Computed values

rev-vdW-DF2//r2SCAN+rVV10 run on α-quartz SiO2(10-10) with 7.6 vicinal silanols per nm², etch step (*O)SiF3 + HF(g) + H2O(g) → *OH + H2O(g) + SiF4(g) (HF breaking the last Si-O back bond, with H2O as the proton's relay; once the site has reacted with 2 HF), 1.31 nm² cell (remark: not checked against measurements) finished: coadsorption energy E_coads of both reactant molecules (negative = bound) = -1.26 eV, ΔE_rxn with reactants and products at infinite separation = -0.28 eV, reaction energy ΔE at the most favourable site found (isolated reactants to isolated products) = -0.32 eV, energy change on forming the adsorbed products from the separated reactants = -0.75 eV, ΔE_des for removal of both gas-phase products = 0.47 eV
rev-vdW-DF2//r2SCAN+rVV10 run on (0001)-oriented β-Si3N4 capped with F and NH at respective areal densities of 6.0 and 6.0 per nm², etch step (*N)2(*NH)SiF + HF(g) + NH3(g) → (*N)(*NH)SiF2 + *NH + NH3(g) (HF breaking the Si-N back bond (to *N), with NH3 as the proton's relay), 1.50 nm² cell (remark: not checked against measurements) finished: coadsorption energy E_coads of both reactant molecules (negative = bound) = -1.16 eV
r2SCAN+rVV10 run on (111) surface of silicon with every outermost atom terminated by a single hydrogen atom, etch step (*Si)GeH2(OH) + HF(g) + H2O(g) → *SiH + GeH2F(OH)(g) + H2O(g) (HF breaking the last Ge-Si back bond, with H2O as the proton's relay), 1.15 nm² cell (remark: not checked against measurements; the reference surface relaxed to a lower form) finished: coadsorption energy E_coads of both reactant molecules (negative = bound) = -1.02 eV, ΔE_rxn with reactants and products at infinite separation = -0.23 eV, energy change on forming the adsorbed products from the separated reactants = -0.73 eV, ΔE_des for removal of both gas-phase products = 0.49 eV